Calculated properties

When MgCo7O8 (magnesium cobalt oxide) (P3m1, No. 156) is calculated with PBE (remark: not the ground state), the volume is 11.8 Å³ per atom.

When an isolated sheet of In2Te3 (indium telluride) is calculated with PBE+D3(BJ), the work function is 5.34 eV.

We ran PBEsol on Na6AsPS4Se4 (P1) (-0.5% biaxial strain in the (001) plane) and found that its volume is 22.4 Å³ per atom.

We ran LDA on Mg3ZnO4 (magnesium zinc oxide) (P3m1, No. 156) and found that its volume is 11.7 Å³ per atom.

We ran LDA on K3BrI2 (P4/mmm, No. 123) and found that its volume is 33.2 Å³ per atom.

We ran PET-OMat-S (machine-learned potential) on K2SnCl6 (potassium tin chloride) (P2_1/c, No. 14) (+1.6% biaxial strain in the (010) plane) and found that its energy relative to the unstrained cell is 0.543 meV/atom and its mean in-plane stress, positive in tension is 0.176 GPa.

We ran r2SCAN+rVV10 on NaCaLaCl6 (sodium calcium lanthanum chloride) (P312, No. 149) and found that its hole mass (harmonic mean over directions) is 1.701 m_e.

When Bi3Fe2CoO9 (bismuth iron cobalt oxide) (C2/m, No. 12) is calculated with PBE+U, the formation energy is -1.58 eV per atom.

We ran PBE on an isolated sheet of CdBr2 (cadmium bromide) (on the lattice of CdCl2) and found that its calculated smallest direct gap is 3.248 eV.

We ran CHGNet 0.3.0 (machine-learned potential) on SiO2 (Ima2) (-1% biaxial strain in the (001) plane) and found that its energy relative to the unstrained cell is 1.048 meV/atom and its mean in-plane stress, positive in tension is -0.922 GPa.

We ran LDA on alpha-Mg (started as hcp) (remark: doubtful: it includes the strain energy of another functional's geometry) and found that its energy relative to the P63/mmc structure is -6.52 meV/atom.

When Ag3PS4 (Pmn2_1, No. 31) (+3.6% biaxial strain in the (001) plane) is calculated with r2SCAN, the longest distance from P to its first shell of neighbours is 2.079 Å and the strain normal to the (001) plane is -3.628 %.

When W2SeTe3 (P3m1, No. 156) is calculated with PBE+D3(BJ), the volume is 23.1 Å³ per atom.

When Hf3NbN4 (hafnium niobium nitride) (R-3m, No. 166) (-1% biaxial strain in the (0001) plane) is calculated with PBE, the volume is 11.3 Å³ per atom.

When CrTaN2 (chromium tantalum nitride) (P4/mmm, No. 123) is calculated with PBE (remark: doubtful), the mean Fermi velocity is 5.982 10⁵ m/s.

When MgSiP2 (Pna2_1, No. 33) is calculated with vdW-DF-cx, the formation energy is -0.41 eV per atom.

We ran r2SCAN on AlB2-type CaSi2 and found that its density is 2.619 g/cm³, its mean distance to the nearest neighbour is 2.613 Å, its lattice constant a is 4.036 Å, its lattice constant c is 4.325 Å and its shortest distance from Ca to another atom is 3.179 Å. In experiments on CaSi2 (C12, R-3m), the density is 2.5 g/cm³.

When Ba2ZrTe4 (I4/mmm) (-1.6% biaxial strain in the (001) plane) is calculated with PBE, the energy relative to the unstrained cell is 4.871 meV/atom and the mean in-plane stress, positive in tension is -1.257 GPa.

When K2ZnVO4 (potassium zinc vanadium oxide) (Cmc2_1, No. 36) is calculated with PBE+U, the net magnetic moment is 0.12 μB per atom.

When Ni2SeTe (P-3m1, No. 164) (on the lattice of Cr2SeTe) is calculated with PW91, the calculated band gap is 0.00 eV.

We ran PET-MAD-S 1.6+D3(BJ) (machine-learned potential) on InTaS2Se2 (Pm) (+1% biaxial strain in the (100) plane) (remark: without LO-TO splitting) and found that its highest zone-center phonon frequency is 333 cm⁻¹.

When CoCrO4 (Pnma) (+3% shear strain between [001] and [100]) is calculated with PBEsol, the mean distance to the nearest neighbour is 1.706 Å, the shortest distance from Cr to its first shell of neighbours is 1.639 Å and the longest distance from Cr to its first shell of neighbours is 1.729 Å.

When SbSe3 (P4/mmm, No. 123) (+1.8% shear strain between [001] and [100]) is calculated with r2SCAN, the density of states within about 0.2 eV of the Fermi level is 0.557 states/eV per atom, the energy relative to the unstrained cell is 0.301 meV/atom and the shear stress is 0.211 GPa.

We ran rVV10 on SnGeS2Te2 (Pm, No. 6) and found that its calculated band gap is 0.00 eV.

When Fe2OSe (Cmmm, No. 65) is calculated with HSE06, the net magnetic moment is 0.00 μB per atom.

When HfTaC2 (hafnium tantalum carbide) (P4/mmm, No. 123) is calculated with WC, the density of states within about 0.2 eV of the Fermi level is 0.273 states/eV per atom and the mean Fermi velocity is 7.918 10⁵ m/s.

When SnSi5C6 (Pm, No. 6) (-0.75% biaxial strain in the (001) plane) is calculated with GFN1-xTB (tight binding), the volume is 11.4 Å³ per atom.

We ran LDA on MnI2 (P-3m1) (at 2 GPa) (remark: not the ground state) and found that its volume is 29.0 Å³ per atom.

When AlFeO3 (aluminum iron oxide) (R3c, No. 161) is calculated with r2SCAN (remark: not the ground state), the largest spin moment on one atom is 4.134 μB.

When NaAsF6 (Fm-3m, No. 225) is calculated with PBEsol, the mean electron effective mass is 0.94 electron masses.

We ran PBEsol on MgCd2HgTe4 (magnesium cadmium mercury telluride) (Cm, No. 8) and found that its mean electron effective mass is 0.06 electron masses.

When fcc Th (started as I4/mmm) is calculated with LDA, the calculated band gap is 0.00 eV. Experiment gives Th (Fm-3m) a band gap of 0 eV (a metal, no gap).